DFT results

Task: estimate the HSE06+D3(BJ)//r²SCAN+rVV10 result for a cluster of 4 Re atoms on the bare (0001) surface of α-Al2O3 (lowest-energy isomer identified, without surface reaction) (remark: the same calculation in r2SCAN+rVV10 missed its lab check; the program warned about an electronic state; the flat form isn't level).
Answer: island binding energy per atom with respect to well-separated adatoms (> 0 if bound) 2.49 eV, average binding energy per atom of the supported cluster, free-atom reference (positive = bound) 4.06 eV and energy to split into supported clusters of 2 and 2 atoms 3.36 eV

Q: What does rev-vdW-DF2 give for supported Ni_5 cluster on bare β-phase Si3N4(0001) (lowest-energy isomer identified, without surface reaction) (remark: the same calculation in r2SCAN+rVV10 missed its lab check; the surface is metastable, as it has a lower form)?
A: The island binding energy per atom with respect to well-separated adatoms (> 0 if bound) is 0.02 eV, the per-atom energy with the bulk metal as zero is 0.33 eV and the energy to split into supported clusters of 3 and 2 atoms is -0.16 eV.

Q: What does PBEsol give for a 5-atom Sb cluster on bare tetragonal W2N(001), of the β-Mo2N type (lowest form found, unreacted with the surface) (remark: the same calculation in r2SCAN+rVV10 missed its lab check; the surface is metastable, as it has a lower form)?
A: The island binding energy per atom with respect to well-separated adatoms (> 0 if bound) is -0.59 eV, the E_(N−1) + E1 − EN (adsorbed clusters and isolated adatom) is -0.33 eV, the average binding energy per atom of the supported cluster, free-atom reference (positive = bound) is 4.66 eV and the energy to split into supported clusters of 3 and 2 atoms is 1.83 eV.

Q: What does r²SCAN+rVV10 give for a 3-atom Co cluster on bare GaAs(110) (lowest form found, including any reaction with the surface) (remark: this method missed its lab check; an atom lies within the surface; it reacts with the surface, and a lower structure may well be missing; its magnetic state differs between methods)?
A: The island binding energy per atom with respect to well-separated adatoms (> 0 if bound) is 0.51 eV and the average binding energy per atom of the supported cluster, free-atom reference (positive = bound) is 3.61 eV.

Task: estimate the r²SCAN+rVV10 result for 6-atom Bi cluster on the W(110) surface (lowest-energy isomer identified, without surface reaction) (remark: this method missed its lab check).
Answer: island binding energy per atom with respect to well-separated adatoms (> 0 if bound) -0.04 eV, E_(N−1) + E1 − EN (adsorbed clusters and isolated adatom) 0.16 eV, average binding energy per atom of the supported cluster, free-atom reference (positive = bound) 4.40 eV and energy to split into supported clusters of 3 and 3 atoms 0.32 eV

Task: estimate the PBEsol result for Cu_6 on a bare (110)-oriented rutile TiO2 substrate (lowest-energy isomer identified, without surface reaction) (remark: the same calculation in r2SCAN+rVV10 missed its lab check; depends on the slab's thickness).
Answer: island binding energy per atom with respect to well-separated adatoms (> 0 if bound) 0.65 eV, E_(N−1) + E1 − EN (adsorbed clusters and isolated adatom) 0.58 eV, per-atom energy with the bulk metal as zero 1.28 eV, average binding energy per atom of the supported cluster, free-atom reference (positive = bound) 2.80 eV, energy to split into supported clusters of 4 and 2 atoms 1.50 eV and energy to split into supported clusters of 3 and 3 atoms 1.35 eV

Task: estimate the RPBE result for a 3-atom Sb cluster on bare NiSi(010), in the setting Pnma, whose b is the shortest axis (lowest energy found, reactions with the surface allowed) (remark: the same calculation in r2SCAN+rVV10 missed its lab check; may include a change of the surface itself; it reacts with the surface, and a lower structure may well be missing; the thin slab distorts; the surface is metastable, as it has a lower form).
Answer: island binding energy per atom with respect to well-separated adatoms (> 0 if bound) -0.12 eV

Task: estimate the PBEsol result for Ru_5 cluster on the bare TiN(111) surface with Ti as the outermost layer (lowest-energy isomer identified, without surface reaction) (remark: the same calculation in r2SCAN+rVV10 missed its lab check; includes a change of the slab's own moment; a much lower form may have been missed; a larger cell may hold a lower, longer shape; the program warned about an electronic state; the slab's magnetism may be an artefact).
Answer: island binding energy per atom with respect to well-separated adatoms (> 0 if bound) -0.03 eV and E_(N−1) + E1 − EN (adsorbed clusters and isolated adatom) -0.09 eV

Q: What does r²SCAN+rVV10 give for Cu_6/TaC(100) (clean surface) (lowest-energy isomer identified, without surface reaction) (remark: this method missed its lab check)?
A: The island binding energy per atom with respect to well-separated adatoms (> 0 if bound) is 0.89 eV, the E_(N−1) + E1 − EN (adsorbed clusters and isolated adatom) is 1.14 eV, the per-atom energy with the bulk metal as zero is 0.69 eV, the average binding energy per atom of the supported cluster, free-atom reference (positive = bound) is 3.44 eV, the energy to split into supported clusters of 4 and 2 atoms is 1.16 eV and the energy to split into supported clusters of 3 and 3 atoms is 1.22 eV.

Task: estimate the r²SCAN+rVV10 result for a 5-atom Ni cluster on Ru(0001) (lowest form found, unreacted with the surface) (remark: this method missed its lab check; the program warned about an electronic state).
Answer: island binding energy per atom with respect to well-separated adatoms (> 0 if bound) 0.37 eV, E_(N−1) + E1 − EN (adsorbed clusters and isolated adatom) 0.71 eV, per-atom energy with the bulk metal as zero 0.43 eV, average binding energy per atom of the supported cluster, free-atom reference (positive = bound) 4.42 eV and energy to split into supported clusters of 3 and 2 atoms 0.87 eV

Task: estimate the PBEsol result for a 2-atom Pd cluster adsorbed on Si(111) whose top Si atoms each carry one CH3 (lowest-energy isomer identified, without surface reaction) (remark: the same calculation in r2SCAN+rVV10 missed its lab check; may include a change of the surface itself; an atom lies within the surface; includes the cost of raising sunken adatoms to the surface; a lower flat form between the capping groups may have been missed; a much lower form may have been missed; rests on an intact structure that is metastable against reacting with the surface; a lower structure may have been missed; a cluster reacted with the surface in this method; the heaped form may be barely stable, or a saddle).
Answer: island binding energy per atom with respect to well-separated adatoms (> 0 if bound) -1.83 eV and E_(N−1) + E1 − EN (adsorbed clusters and isolated adatom) -3.66 eV

Task: estimate the r²SCAN+rVV10 result for 6-atom Ti cluster on the Cu(111) surface (lowest-energy isomer identified, without surface reaction) (remark: this method missed its lab check; a larger cell may hold a lower, longer shape).
Answer: island binding energy per atom with respect to well-separated adatoms (> 0 if bound) 0.56 eV, E_(N−1) + E1 − EN (adsorbed clusters and isolated adatom) 0.77 eV, per-atom energy with the bulk metal as zero 0.91 eV, average binding energy per atom of the supported cluster, free-atom reference (positive = bound) 3.96 eV, energy to split into supported clusters of 4 and 2 atoms 1.22 eV and energy to split into supported clusters of 3 and 3 atoms 0.75 eV